| Formula | Case | Functional | Remark | Saddle-point energy relative to the neutral dangling bond and NH₃ at infinite separation [eV] |
|---|---|---|---|---|
| an As dangling bond (backed by one Al, one Ga and one In) near the interface of Al2O3 on As-terminated In0.5Ga0.5As(001) | 1.1 Å into the In0.5Ga0.5As from interface 1, the upper As-terminated (001) face of In0.5Ga0.5As against Al2O3, total charge 0, reaction: among the atoms of As• + NH3, a step that breaks As-As and N-H and forms As-H and As-N | HISS | one path at one site in one model; a more direct path may be much lower; an end point may not be fully relaxed; not checked against measurements | 0.89 |